Simulation summary

formula, space group, system, theory, remark, result
SiC, "F-43m, #216", under [111] uniaxial compressive stress, r2SCAN, -, minimum Si–C distance at maximum stress among atoms that are neighbors in the unstrained crystal 1.73 Å; length of the longest original Si–C bond at the stress maximum 1.88 Å
a free-standing (100) film of 6 cation layers cut from non-polar orthorhombic (Pbcn) ZrO2, -, "indexed on a 5.0 × 5.6 × 5.2 Å cell, with 1 HF taken up on each face per 29 Å² cell", r²SCAN+rVV10, not checked against measurements; the Pbcn crystal isn't quite a minimum, average bond distance of surface fluorine coordinated by 1 cation 1.97 Å; mean net atomic charge from Bader analysis for surface fluorine bound to 1 cation -0.74 e; mean cation–O bond length for 2-coordinate O at the surface 1.97 Å; avg. Bader charge of surface O (CN = 2) -1.19 e; mean cation–O bond length for 3-coordinate O at the surface 2.12 Å; avg. Bader charge of surface O (CN = 3) -1.33 e
a-InGaZnO4 (cooling rate 3 K/ps), -, "O atom (bonded to 1 In, 1 Ga and 1 Zn; 3.81 Å from the defect) at an O vacancy holding one H (charge -1; as H on metal; the missing O was bonded to 2 In and 1 Zn; nearest metals In at 1.8 Å, In at 1.9 Å, Zn at 2.2 Å, Ga at 3.3 Å and Zn at 3.5 Å)", LAK on r²SCAN geometries, "such values missed their lab check; a learned potential made the glass; it may ionize in a larger cell; metals trap two of the electrons, and in HSE06 such forms are almost never as stable as charge +1", ¹⁷O NMR quadrupolar coupling parameter C_Q 5.01 MHz
amorphous SiO2 (1.4 free OH nm⁻²), -, "one impact of a neutral 25 eV Ne atom, impacting along the normal, in-plane distances 0.34 Å from O (0.6 Å below the top) and 1.46 Å from Si (1.2 Å below the top), at 0 K, when the force on the projectile peaks", RPBE on r²SCAN geometries, "not checked against measurements; one trajectory, not a mean; a learned potential made the glass", "potential energy U, with U = 0 for the slab at rest and the projectile infinitely far away 11.79 eV"
monoclinic Ga2O3, -, "native Ga interstitial next to Ca incorporated on the Ga sublattice (Ga_i–Ca_Ga), charge +1, spin 1/2, on the Ga site with 6 O at a mean 2.00 Å, about C1 symmetry, nucleus: Ca with 6 O at 2.16 to 2.30 Å, part of the defect, 5.9 Å from the atom with the most spin", PBEsol on HSE06 geometries, this charge is never the stable one, ⁴³Ca quadrupolar coupling constant CQ -3.02 MHz; Voronoi atomic spin population ρ 0.000 electrons
amorphous In-Ga-Zn oxide (In:Ga:Zn = 2:3:1), -, "O atom (bonded to 2 In and 1 Ga; 3.11 Å from the defect) at an O vacancy holding one H (charge -1; as H on metal; the missing O was bonded to 1 In and 2 Ga; nearest metals In at 1.8 Å, Ga at 1.8 Å, Ga at 2.4 Å, Zn at 2.8 Å and In at 2.9 Å)", r2SCAN, "not checked against measurements; a learned potential made the glass; metals trap two of the electrons, and in HSE06 such forms are almost never as stable as charge +1; without the cell's charged background, about 0.2 eV higher per unit of positive charge; with the core hole its sign may differ", O 1s XPS binding energy shift (initial-state approximation) referenced to the mean of all O sites in the defect-free film -0.45 eV; initial-state oxygen 1s core-electron binding energy minus that of the same atom without the defect -0.06 eV
"V_O complex with 2 N replacing 2 neighboring O, near the a-HfO2/a-InGaZn4O7 interface", -, at a depth of 0.2 Å in amorphous HfO2 from interface 1, TASK, one site in one model; a metastable level in HSE06; the glass itself may hold the carrier; involves a charge at which two N have bonded as N2 or its anion; the defect moves or rebonds away from this site; its depth differs with its charge; the same calculation in HSE06 missed its lab check, +5/+4 CTL referenced to the VBM of amorphous InGaZn4O7 2.04 eV
"pyridine adsorbed on fluorinated rutile GeO2(110), with 5.6 terminal F and 5.6 bridging F per nm²", -, molecularly adsorbed at 0.93 per nm², r²SCAN+rVV10, "not checked against measurements; the gap nearly closes, so it's sensitive to the cell and method; depends on the slab's thickness", Ead (negative values indicate attraction to the surface) -0.56 eV
amorphous gallium-zinc oxide (2:1 Ga:Zn), -, "Ga atom (neighbours O at 1.88, 1.89, 1.90, 1.99 and 2.12 Å; nearest metal Ga at 2.88 Å; 6.07 Å from the defect) at an O vacancy holding one H (charge 0; as H on metal; the missing O was bonded to 2 Ga and 2 Zn; nearest metals Zn at 1.9 Å, Ga at 2.0 Å, Zn at 2.4 Å, Ga at 2.4 Å and Zn at 3.4 Å)", HSE06 on r²SCAN geometries, a learned potential made the glass; it may ionize in a larger cell; this form is never the stable one in HSE06, s-like net spin within the atom's PAW radius 0.007 electrons; np↑ − np↓ within the atomic PAW sphere 0.004 electrons; d contribution to the atomic spin moment inside the PAW sphere 0.001 electrons
conversion of adsorbed CH3CH(CH3)OH to adsorbed CH3CH(CH3)O plus adsorbed hydrogen on Ru(0001) covered beforehand by 0.6 p-cymene per nm², -, "1.59 nm² cell, cymene: p-cymene", harmonic transition-state theory on rev-vdW-DF2, "this method missed its lab check on clean surfaces' barriers; may be too fast, as any rise to the separated fragments isn't counted", log10 of the forward rate constant in s⁻¹ at 200 °C 8.2; log10 of the forward rate constant in s⁻¹ at 300 °C 9.0; log10 of the forward rate constant in s⁻¹ at 400 °C 9.6
Sb atom inserted into amorphous Mo2C, -, "initially placed in the largest voids and relaxed, averaged over sites", r2SCAN, not checked against measurements; a learned potential made the glass, insertion energy relative to bulk Sb 1.70 eV
zinc-blende GaAs, -, "As monovacancy next to Sn incorporated on the Ga sublattice (V_As–Sn_Ga), total magnetization (μB): 1 for q = +1, 0 for q = 0, metastable minimum for q = +1", r2SCAN, one charge is never the lowest (negative U); one vibration describes it poorly; from an extrapolated curve; such values missed their lab check, "SHR in charge state +1, from the geometry of charge state 0 43"
W, "Im-3m, #229", "atomic carbon adsorbed on the (110) surface, (5 4 -1) vicinal slab, no reconstruction, steps ∥ [1-11], terraces 11.6 Å across, 1 C/8.2 Å of step, step adsorption with W coordination of 1 (step edge), 1 (terrace) and 2 (step foot)", RPBE on rescaled PBEsol geometries, not checked against measurements, energy relative to the most stable terrace site 0.23 eV
second intermediate in the aqueous cleavage of the Si-N bond of Si(NHSiH3)(OH)2-NHSiH3 (a cluster model of silicon nitride) by HF2⁻ with NH4⁺, -, "3 further explicit waters, etchant at 1 mol/L, its parts already together, associative path; at this point: adduct", B3LYP-D4/C-PCM, -, Si–N_LG distance (LG: leaving group) 2.015 Å; Si–F bond distance (new bond) 1.713 Å; angle subtended at the central atom by the added group and the leaving group 176 deg
"SiIN(C(CH3)(NCH3))(CH3)* → SiN(C(CH3)(NCH3))(CH3)* + I* over ScSi(010), Sc/Si termination, axes c < a < b", -, -, rev-vdW-DF2, -, magnitude of the TS imaginary frequency with the slab atoms held fixed 22 cm⁻¹; net Bader charge of the adsorbate at the transition state -1.72 e; zero-point vibrational energy correction to the forward reaction barrier -0.01 eV
Cl diffusion into the Cu(111) surface, -, "2.0 chlorine atoms per square nanometre, from its most stable site on the surface to its most stable site 2.15 to 4.3 Å down", r²SCAN+rVV10 + harmonic transition-state theory on rescaled rev-vdW-DF2 geometries and vibrations, "not checked against measurements; a whole plane shifted sideways, so it may depend on the slab's size; the saddle leads to a state with a displaced host atom", log10 k (k in s⁻¹) at 200 °C -45.7; log10 k (k in s⁻¹) at 300 °C -35.7; log10 k (k in s⁻¹) at 400 °C -28.6
amorphous indium-zinc oxide (1:3 In:Zn), -, "O atom (bonded to 4 Zn; to 5 Zn without the defect; 2.29 Å from the defect) at an O vacancy (charge +2; the missing O was bonded to 4 Zn; nearest metals Zn at 1.8 Å, Zn at 1.9 Å, Zn at 2.0 Å, Zn at 2.1 Å and Zn at 3.0 Å)", LAK on r²SCAN geometries, such values missed their lab check; a learned potential made the glass, ¹⁷O NMR quadrupolar coupling parameter C_Q -2.66 MHz
Al3O3N (amorphous), -, "reaction Al-N + HCl → Al-Cl + H-N of one molecule with one Al-N bond, scissile bond 1.87 Å, one site picked for a low-lying TS, Al reaction center bound to 2 O and 2 N, departing N bound to 4 Al at 82°, 110° and 156° from the scissile bond", r²SCAN+rVV10, a learned potential made the glass; other bonds change too; the molecule falls apart with no barrier, ZPE correction to ΔE_rxn (relative to the separated gas molecule and glass) 0.16 eV
amorphous indium-gallium oxide (1:5 In:Ga), -, "Ga atom (bonded to 5 O at 1.88 to 2.05 Å), pristine, quenched model 8", HSE06 on r²SCAN geometries, "such values missed their lab check; a learned potential made the glass; the sign means little, as η is near 1", quadrupole interaction constant C_Q of the ⁷¹Ga nucleus 7.8 MHz
C dangling bond with three C back-bonds near the SiO2-on-diamond(111) interface, -, 0.9 Å into the diamond from interface 1, TASK, one site in one model; shallow levels aren't counted, stable charge with the Fermi level at the VBM of diamond 0.00 e; stable charge with the Fermi level at the CBM of diamond -1 e
monoclinic HfO2, "P2_1/c, #14", "Si incorporated on the Hf sublattice next to Si incorporated on the Hf sublattice (Si_Hf–Si_Hf), spin magnetic moments of 1 and 0 μB in charge states +1 and 0, respectively", DD-r²SCAN, from an extrapolated curve; such values missed their lab check, "Franck–Condon relaxation energy in charge state +1 after a vertical transition from charge state 0 1.36 eV; SHR in charge state +1, from the geometry of charge state 0 42"
"3C-SiC:Mn (F-43m, [Mn] = 1.5×10²¹ cm⁻³, 3.12% of C sites)", -, "periodic charge-neutral dopants, lattice of the undoped crystal from r2SCAN, site point group m, no spin-orbit coupling", LAK on r²SCAN geometries, "not checked against measurements; another form is close in energy, and other methods may prefer it; the valence band edge is ill-defined", "calculated mean energy of the second-lowest minority-spin in-gap impurity band relative to the VBM 1.21 eV; calculated energy of the bottom of the second-lowest minority-spin in-gap impurity band above the valence-band maximum 1.07 eV; calculated E_top of the second-lowest minority-spin gap impurity band, referenced to EV 1.26 eV; filling of the second-lowest minority-spin impurity band in the gap 100 %; Mn-projected weight of the second-lowest minority-spin IB in the gap 62 %; proportion of the second-lowest in-gap impurity band localised on the neighbours of Mn (minority spin) 13 %"
CHCCCHCHO(a) → CHCCCHCO(a) + H(a) on the Ir(100) facet, -, -, r²SCAN+rVV10//rev-vdW-DF2, the same calculation in rev-vdW-DF2 missed its lab check, activation barrier relative to the adsorbed reactant 0.70 eV
a single Co adatom on Mo(110) with Mn in a quarter of its top layer, -, -, PBEsol, the same calculation in r2SCAN+rVV10 missed its lab check on metal adatoms; the added element's arrangement is assumed, adsorption energy relative to the free atom (negative = bound) -5.254 eV
O vacancy with added 2 H near the interface of SiO2 on the polar faces of 4H-SiC, -, "3.1 Å into the amorphous SiO2 from interface 1, the Si face (0001) of 4H-SiC against SiO2", HISS, one site in one model; its depth differs with its charge; not checked against measurements, energy change on passivation with the atomic chemical potential set by H2 molecules and the Fermi level at the center of the 4H-SiC bandgap (negative if energy is released) -1.60 eV
amorphous In-Ga oxide (In:Ga = 2:1), -, "O atom (neighbours In at 2.04 Å (which has 5 O), In at 2.09 Å (6 O), In at 2.13 Å (5 O); 2.42 Å from the defect) at interstitial H (charge -1; as H on metal; nearest metals In at 1.8 Å, In at 2.0 Å, In at 3.0 Å, In at 3.4 Å and Ga at 3.5 Å)", r²SCAN ΔSCF, "not checked against measurements; a learned potential made the glass; usually not the lowest form at this charge; includes a lasting rearrangement of the glass; without the cell's charged background, about 0.2 eV higher per unit of positive charge", O 1s core-level binding energy shift relative to the O average in the defect-free film -0.47 eV
reaction Si2H6* → 2 SiH3* on Co/Si-terminated CoSi(100) precovered with 1.9 (EtCp) per nm², -, in-plane cell area 1.56 nm², harmonic transition-state theory on optB88-vdW//rev-vdW-DF2, "the same calculation in rev-vdW-DF2 missed its lab check on clean surfaces' barriers; it may split as it lands; the barrier may be too high, as the path starts above the reactants' lowest state; a lower path, on which other bonds change too, may exist", log10 of the forward rate constant in s⁻¹ at 200 °C -1.2; log10 of the forward rate constant in s⁻¹ at 300 °C 1.2; log10 of the forward rate constant in s⁻¹ at 400 °C 2.9
non-crystalline Si3N4 with areal densities of 4.3 fluorine atoms/nm² and 4.3 NH groups/nm², -, "etch step (*N)2SiF2 + ClF3(g) → (*N)SiF3 + *N(ClF2) (ClF3 breaking the Si-N back bond; once the site has reacted with 1 HF), at the Si atom initially bonded to two F (1.58, 1.58 Å) and two N (1.72, 1.74 Å), 1.72 Å bond cleaved, 1.16 nm² surface cell", RPBE//r²SCAN+rVV10, "not checked against measurements; one patch of a glass that a learned potential made; one site of one small amorphous model; the surface is metastable, as it has a lower form", reactant adsorption energy (negative if bound) 0.06 eV; reaction energy from separated reactants to product at the most favorable site found -1.49 eV
gas-phase protolysis Ru(MeCp)2 + N2H4 → Ru(NH2NH)(MeCp) + MeCpH, -, MeCpH: 1-methylcyclopentadiene, transition-state theory with Eckart tunneling on r²SCAN-D4//ωB97X-D3(BJ), "the same calculation in ωB97M-V missed its lab check on rates; part of the path wasn't followed, so the barrier may be higher", log₁₀[k∞(100 °C)/(cm³ molec⁻¹ s⁻¹)] -37.8; log₁₀[k∞(200 °C)/(cm³ molec⁻¹ s⁻¹)] -32.8; log₁₀[k∞(300 °C)/(cm³ molec⁻¹ s⁻¹)] -29.6; log₁₀[k∞(400 °C)/(cm³ molec⁻¹ s⁻¹)] -27.3
TiB2, "P6/mmm, #191", Cd_i migration, r2SCAN, -, "Bader charge of Cd in the lowest-energy configuration -0.50 e; m_Cd, lowest-energy state 0 Bohr magnetons; defect relaxation volume in the ground state 27.0 Å³; d_min(Cd-B) in the lowest-energy configuration 2.03 Å; d_min(Cd-Ti) in the lowest-energy configuration 2.50 Å"
SnF4(001), -, "top Sn atom (originally bonded to 6 F) carrying 3 acnac (the surface has 3 F fewer; acnac = 4-iminopent-2-en-2-olate), surface area of 1.65 nm² per cell", r²SCAN+rVV10, a state may be metastable, "Bader atomic charge of Sn 2.54 e; sum of the Bader charges of the ligands -1.24 e; Δz(Sn), outward positive 2.86 Å; bond length from the Sn atom to its nearest bonded surface atom 2.11 Å; remaining surface coordination of the Sn atom, ligands excluded 1"
"metal–ferroelectric–metal stack (P4mm PbZr0.5Ti0.5O3 (001) film, TiN (001) electrodes, short-circuited)", -, "16 cation planes thick, ending in (Zr,Ti)O2 below and PbO above, ordered alloy, rock-salt TiN strained to fit the film, abrupt single-domain model, polarized away from the top interface", PBEsol on r²SCAN+rVV10 geometries, "not checked against measurements; the electrode is strained by up to 5.5%; sensitive to spin; carriers spilled into the film in r2SCAN+rVV10, so barriers and fields reflect a pinned band edge, not the interface", electric field across the film thickness (negative when opposing the polarisation) -1.0 MV/cm